Simulation summary

With RPBE on rescaled r2SCAN geometries, we obtain for Br trapped at a vacancy of Si in TiSi2 (titanium disilicide) (space group Cmcm) (most stable Si vacancy site, Br with 4 Ti and 8 Si neighbors) (remark: not checked against measurements; the lowest interstitial has a host atom off its site, which may take a high barrier to reach; includes the vacancy's move to another kind of site) a binding energy E_b between the vacancy and the Br interstitial (zero-point vibrations omitted, positive if binding is favourable) of 4.70 eV and a Br–vacancy binding energy (relative to interstitial Br, positive for attraction, with r2SCAN ZPE correction) of 4.69 eV.
With PBEsol on rescaled r2SCAN geometries, we obtain for Br trapped at a vacancy of Ru in RuSi (ruthenium monosilicide) (space group Pm-3m) (bromine with 8 Si and 4 Ru in its coordination shell) (remark: not checked against measurements; the small cell strains the interstitial, raising its energy) a binding energy E_b between the vacancy and the Br interstitial (zero-point vibrations omitted, positive if binding is favourable) of 5.40 eV and a Br–vacancy binding energy (relative to interstitial Br, positive for attraction, with r2SCAN ZPE correction) of 5.42 eV.
With r2SCAN+rVV10 on rescaled r2SCAN geometries, we obtain for Br trapped at a vacancy of N in Ti2N (dititanium nitride) (space group P4_2/mnm) (nearest neighbors of Br: 6 Ti) (remark: not checked against measurements) a binding energy E_b between the vacancy and the Br interstitial (zero-point vibrations omitted, positive if binding is favourable) of 1.80 eV and a Br–vacancy binding energy (relative to interstitial Br, positive for attraction, with r2SCAN ZPE correction) of 1.80 eV.